{"compound": "MgCdHg₂Se₄", "space_group": "R3m", "method": "PET-MAD-S 1.6+D3(BJ) (machine-learned potential)", "min. optical phonon freq. at Γ (imag. as negative) [cm-1]": 18.74}
{"compound": "Na2TiN2", "space_group": "P-3m1", "method": "HISS", "electronic DOS in a window of about ±0.2 eV centered on the Fermi energy [states/eV per atom]": 0.166, "G_VRH [GPa]": 20.98, "isotropic Young's modulus in the Voigt–Reuss–Hill (VRH) scheme [GPa]": 53.73, "C11 [GPa]": 199.1, "C12 [GPa]": 52.31, "C13 [GPa]": 5.34}
{"compound": "TaTi₂Mo₃", "space_group": "I4/mmm", "method": "PBEsol", "atomic volume [Å^3/atom]": 15.7}
{"compound": "Hf2Zr2Se7Te", "space_group": "Pm", "method": "r2SCAN", "remark": "doubtful: it includes the strain energy of another functional's geometry", "heat of formation [eV atom⁻¹]": -1.50}
{"compound": "PdIn₂F₅", "space_group": "P4/mmm", "method": "r2SCAN", "atomic volume [Å^3/atom]": 18.7}
{"compound": "CoPtPd₂Si₅", "space_group": "P3m1", "system": "under uniaxial strain of +3% in the [0001] direction", "method": "r2SCAN+SOC", "atomic volume [Å^3/atom]": 15.3}
{"compound": "SrFeCr₂O₈", "space_group": "P3̄m1", "system": "under uniaxial strain of -2% in the [112̄0] direction", "method": "PBEsol", "net magnetization [μB/atom]": 0.33}
{"compound": "NdNb₂Al₄", "space_group": "I4/mmm", "method": "PBEsol", "spin polarisation near the Fermi level [%]": 35.53}
{"compound": "Ag2Cu3Al5", "space_group": "Cm", "method": "PBEsol", "calculated band gap Eg [eV]": 0.00}
{"compound": "Ne", "space_group": "Fm3̄m", "measured": "Ne (fcc, Fm-3m): bulk modulus = 1.1 GPa (0 K)", "method": "PET-MAD-S 1.6+D3(BJ) (machine-learned potential)", "incompressibility [GPa]": 4}
{"compound": "InAl₂", "space_group": "P3̄m1", "method": "PET-MAD-S 1.6 (machine-learned potential)", "G_VRH [GPa]": 11.20, "isotropic Young's modulus in the Voigt–Reuss–Hill (VRH) scheme [GPa]": 31.79, "C11 [GPa]": 84.81, "C12 [GPa]": 60.22, "C13 [GPa]": 52.60, "C33 [GPa]": 95.23}
{"compound": "RhCo3Ni2Ga6", "space_group": "I4/mmm", "system": "-1.5% biaxial strain in the (110) plane", "method": "HSE06", "electronic DOS in a window of about ±0.4 eV centered on the Fermi energy [states/eV per atom]": 0.208, "spin polarisation near the Fermi level [%]": 4.72, "largest on-site spin moment [Bohr magnetons]": 1.563}
{"compound": "PbCdTe₂", "space_group": "R3m", "method": "PET-OMat-S (machine-learned potential)", "heat of formation [eV atom⁻¹]": -0.33}
{"compound": "C₁₂O₁₂Ru₄S₄", "space_group": "I4̄3m", "system": "under 3 GPa pressure", "method": "rVV10", "atomic volume [Å^3/atom]": 14.3}
{"compound": "Zn₅CdSnO₈", "space_group": "Immm", "method": "PBEsol", "median photon energy of the optical transitions [eV]": 7.038}
{"compound": "Cd₃HgZn₄Te₈", "space_group": "R3m", "method": "PET-OMat-S (machine-learned potential)", "incompressibility [GPa]": 37}
{"compound": "NiPb₄", "space_group": "P3₁21", "method": "r2SCAN", "electronic DOS in a window of about ±0.4 eV centered on the Fermi energy [states/eV per atom]": 0.502}
{"compound": "Mn₂S₃", "space_group": "R3̄c", "method": "mBEEF", "electronic DOS in a window of about ±0.2 eV centered on the Fermi energy [states/eV per atom]": 0.462, "largest on-site spin moment [Bohr magnetons]": 2.883}
{"compound": "C₇H₄Cl₂Se", "space_group": "P2₁/m", "method": "r2SCAN+D3(BJ)", "atomic volume [Å^3/atom]": 13.4}
{"compound": "Pb₂ZnSe₂Te", "space_group": "I4̄m2", "system": "in the Cd₂ZnSe₂Te lattice", "method": "PBEsol", "electronic DOS in a window of about ±0.2 eV centered on the Fermi energy [states/eV per atom]": 0.177}
{"compound": "InAl₅N₅Sb", "space_group": "P3m1", "method": "rSCAN", "electronic DOS in a window of about ±0.4 eV centered on the Fermi energy [states/eV per atom]": 0.084}
{"compound": "Mo₄Al₃", "space_group": "Fmmm", "method": "PBEsol", "electronic DOS in a window of about ±0.2 eV centered on the Fermi energy [states/eV per atom]": 0.556, "G_VRH [GPa]": 86.90, "isotropic Young's modulus in the Voigt–Reuss–Hill (VRH) scheme [GPa]": 227.6, "Poisson's ratio νH in the Hill approximation": 0.309, "longitudinal wave speed cL in a polycrystal [km s⁻¹]": 6.546, "polycrystalline transverse sound velocity [km s⁻¹]": 3.440}
{"compound": "BiTaO₄", "space_group": "Cmc2₁", "method": "PBEsol", "directionally averaged hole effective mass (harmonic mean) [m_e]": 1.356}
{"compound": "TlInF6", "space_group": "R-3", "system": "on the lattice of TlGaF6", "method": "r2SCAN", "electron effective mass m* [m_e]": 0.51}